At the RPBE-D3//r²SCAN+rVV10 level, ZnCl₂ on the (101) face of low-cristobalite SiO₂ bearing 4.9 single silanol groups per nm² (0.61 intact molecules per nm²) (remark: the same calculation in r2SCAN+rVV10 missed its lab check) shows an Ead (negative values indicate attraction to the surface) of -1.00 eV.

According to RPBE-D3//r²SCAN+rVV10, W(NtBu)2(NMe2)2 adsorbed on Si(111), with one H on each top Si atom (0.65 intact molecules per nm²) (remark: not checked against measurements) has an Ead (negative values indicate attraction to the surface) of -0.59 eV.

At the RPA+rSE@PBEsol//r²SCAN+rVV10 level, TiCl4 adsorbed on hydroxylated monoclinic HfO2(-111), with 2.3 terminal OH, 2.3 bridging OH and 2.3 H2O per nm² (coverage 0.76 per nm², intact) (remark: not checked against measurements; partly dissociated, with a bond stretched by over 18%; a bond of the surface opens) shows an Ead (negative values indicate attraction to the surface) of -1.95 eV.

At the ωB97M-V//r²SCAN+rVV10 level, NO on clean α-Al₂O₃(0001) (0.73 intact molecules per nm²) (remark: not checked against measurements) shows an Ead (negative values indicate attraction to the surface) of -0.45 eV.